DFT results

According to HISS, an O vacancy holding one H in amorphous In-Sc oxide (In:Sc = 5:1) (mean over sites, Fermi level at the conduction band minimum, against ½O2 and ½H2) (remark: a learned potential made the glass; not checked against measurements) has a formation energy (charge +1) of 3.78 eV.
At the r2SCAN meta-GGA level, F on O's site in amorphous In-Ga-Zn oxide (In:Ga:Zn = 3:2:1) (at an O site originally bonded to Ga at 1.87 Å, Zn at 2.04 Å, Zn at 2.09 Å, In at 2.10 Å, Fermi level at the conduction band minimum, against ½F2 and ½O2) (remark: a learned potential made the glass; not checked against measurements; one site in one model; includes a lasting rearrangement of the glass) shows a formation energy (charge +1) of -1.06 eV.
According to rev-vdW-DF2, Al(acac) adsorbed on Al/Ru-terminated RuAl(110) (acac: acetylacetonate) (remark: this method missed its lab check) has a formation energy (against Al(s), CH4(g), H2O(g) and H2(g)) of 2.05 eV.
At the r2SCAN+rVV10//rev-vdW-DF2 level, Al(CH3)2 adsorbed on Al/Ni-terminated NiAl(110) precovered with 3.2 CH2CHCH2 per nm² (0.94 nm² cell) (remark: the same calculation in rev-vdW-DF2 missed its lab check on clean surfaces) shows a formation energy (against Al(s), CH4(g) and H2(g)) of 0.35 eV and a change in adsorption energy from the clean surface (positive if weaker) of 0.17 eV.
According to RPBE//rev-vdW-DF2, CH3CHI adsorbed on Ir(111) precovered with 1.9 hfac per nm² (1.61 nm² cell, hfac: hexafluoroacetylacetonate) (remark: the same calculation in rev-vdW-DF2 missed its lab check on clean surfaces) has a formation energy (against CH4(g), HI(g) and H2(g)) of 2.86 eV.
At the r2SCAN+rVV10//rev-vdW-DF2 level, Rh(100) with adsorbed CH3C(O)2CHC(C)O (remark: the same calculation in rev-vdW-DF2 missed its lab check) shows a formation energy (against CH4(g), H2O(g) and H2(g)) of 6.24 eV.
At the r2SCAN meta-GGA level, V_Ga near the interface of HfO2 with the (0001) face of GaN (4.2 Å into the GaN from interface 2, the N face, (000-1), of GaN against HfO2, at a site bonded to 4 N, Fermi level at the VBM of GaN, against α-Ga) (remark: one site in one model; the defect moves or rebonds away from this site; not checked against measurements) shows a formation energy (charge +2) of 6.62 eV and a formation energy (charge +1) of 7.29 eV.
At the rev-vdW-DF2 level, CH3O on Ru(10-15) in the presence of preadsorbed Cp (1.8 × 10¹⁴ cm⁻²) (surface cell area 1.69 nm²) (remark: this method missed its lab check on clean surfaces) shows a formation energy (against CH4(g), H2O(g) and H2(g)) of 0.08 eV.
According to r2SCAN meta-GGA, near-interface O interstitial in the o-Hf0.5Zr0.5O2(100)/a-Al2O3 stack (4.4 Å into the amorphous Al2O3 from interface 1, bonded to 3 Al at charge 0, bonded to 3 Al at charge -2, Fermi level at the VBM of orthorhombic Hf0.5Zr0.5O2, against O2 molecules) (remark: one site in one model; a charge may be bound only by the small cell; its depth differs with its charge; not checked against measurements) has a formation energy (charge -1) of 2.58 eV.
According to optB88-vdW//rev-vdW-DF2, Al(CH3CH(CH2)CH3) adsorbed on Al-terminated Ni2Al3(10-11) (remark: the same calculation in rev-vdW-DF2 missed its lab check) has a formation energy (against Al(s), CH4(g) and H2(g)) of 1.54 eV.
At the HSE06 hybrid DFT level, substitutional F at the O site in low-density amorphous InGaZnO4 (ρ = 5.53 g/cm³) (averaged over 3 sites with the defect anion coordinated by 1 In and 1 Zn, E_F at the CBM, referenced to ½F2 and ½O2) (remark: a learned potential made the glass; not checked against measurements) shows a formation energy (charge +1) of -1.05 eV.
According to HISS, a-La2O3/a-HfO2 interface with a nearby oxygen vacancy (5.7 Å into a-La2O3 from interface 1, 4 La neighbors (E_F = E_VBM of a-La2O3, μ set by O2 molecules)) (remark: one site in one model; not checked against measurements) has a formation energy (charge 0) of 6.54 eV.
At the RPBE//rev-vdW-DF2 level, atomic H adsorbed on Mo(110) precovered with 1.1 PhMe per nm² (surface cell area 1.75 nm²) (remark: the same calculation in rev-vdW-DF2 missed its lab check on clean surfaces) shows a formation energy (against H2(g)) of -0.58 eV.
At the r2SCAN+rVV10//rev-vdW-DF2 level, atomic Al adsorbed on Al/Co-terminated CoAl(110) precovered with 5.5 P per nm² (surface cell area 0.91 nm²) (remark: the same calculation in rev-vdW-DF2 missed its lab check on clean surfaces; the slab's lower magnetic state isn't used) shows a formation energy (against Al(s)) of -0.66 eV and a change in adsorption energy from the clean surface (positive if weaker) of -0.11 eV.
At the HISS level, a Si vacancy near the interface of nitrided SiO2 on the polar faces of 4H-SiC (1.3 Å into the 4H-SiC from interface 2, the C face, (000-1), of 4H-SiC against nitrided SiO2, at a site bonded to 2 C + 2 N, Fermi level at the VBM of 4H-SiC, against Si) (remark: one site in one model; includes a wider rearrangement of the stack; not checked against measurements) shows a formation energy (charge 0) of 5.06 eV, a formation energy (charge -1) of 7.50 eV and a formation energy (charge -2) of 10.97 eV.
At the HSE06 hybrid DFT level, N-on-O substitutional defect near the amorphous HfO2/amorphous InGa3Zn2O8 heterointerface (1.5 Å into the amorphous InGa3Zn2O8 from interface 1, at a site bonded to 2 Ga + 1 Hf, Fermi level at the VBM of amorphous InGa3Zn2O8, against N2 molecules and O2 molecules) (remark: one site in one model; includes a wider rearrangement of the stack; not converged with the cell's size; an unsure charge correction; not checked against measurements) shows a formation energy (charge +2) of -1.06 eV.